hafnium tin sulfide (HfSnS$_{4}$) (P-3m1, no. 164) | GW (G0W0 from LDA) | calculated min. direct gap 2.529 eV